Calculated properties

We ran r²SCAN on Re3Tc (P6_3/mmc, #194) and found that its first-neighbor distance r(Re–Re) is 2.73 Å and its shortest Re–Tc distance is 2.73 Å.
When SrP5 (P2_1/m, #11) is calculated with r²SCAN, the reflectivity (450 nm) is 31 %, the reflectivity (550 nm) is 29 %, the reflectivity (633 nm) is 26 % and the reflectivity (650 nm) is 26 %.
When Ru3Ir (Pmmn, #59) is calculated with r²SCAN, the ħω_p is 7.76 eV, the rms Fermi velocity ⟨v_F²⟩^(1/2) is 6.41 ×10⁵ m/s, the interconnect figure of merit ρλ is 5.52 ×10⁻¹⁶ Ω m², the ωp,min is 7.52 eV, the largest principal value of ωp is 8.11 eV and the product of bulk resistivity and mean free path (ρ0λ) along the optimal axis is 4.81 ×10⁻¹⁶ Ω m².
When Y3Ni7Rh2 (R-3m, #166) is calculated with r²SCAN, the first-neighbor distance r(Ni–Ni) is 2.49 Å, the shortest Ni–Rh distance is 2.52 Å, the shortest Y–Ni distance is 2.83 Å and the shortest Y–Rh distance is 2.88 Å.
When ordered RaTe0.25Se0.75 (Pmmm, #47) is calculated with r2SCAN with spin–orbit coupling, the valence-band spin-splitting energy is 0.00 meV, the spin-splitting parameter α of the valence band is 0.00 eV Å, the energy separation of the spin-split conduction bands is 0.00 meV and the coefficient α of the linear-in-k spin splitting in the conduction band is 0.00 eV Å.
We ran r²SCAN on Y4MgCu5 (P4/mmm) and found that its electric field gradient Vzz at Mg is 0.04 ×10²¹ V/m².
When Rb2PdI2Br2 (Pmm2, #25) is calculated with r2SCAN+rVV10, the m*h,a is 1.3 mₑ, the hole mass along the b-axis is 3.0 mₑ and the hole effective mass along [001] is 4.1 mₑ.
When Ag2Mn2GeS6 (C2/m, #12) is calculated with r²SCAN, the conduction-band density-of-states effective mass is 1.3 mₑ, the effective density of states at the conduction band edge at 300 K is 3.6e+19 cm^-3, the energy separation to the next conduction band of the same spin is 0.34 eV, the effective mass (holes) is 1.0 mₑ, the hole density-of-states effective mass is 2.0 mₑ and the Nv at 300 K is 7.2e+19 cm^-3.